Calculated properties

full-Heusler YPd$_2$Sb; HSE; calculated band gap: 0.0 eV